Task: estimate the scalar-relativistic r2SCAN result for an isolated pair of neutral O and Sn atoms (lowest electronic state found, positive if the Sn end is positive).
Answer: dipole moment (0.5 Å apart) -1.82 D, dipole moment (0.6 Å apart) -1.01 D, dipole moment (0.7 Å apart) -1.45 D, dipole moment (0.8 Å apart) -1.73 D, dipole moment (0.9 Å apart) -1.67 D and dipole moment (1 Å apart) -2.35 D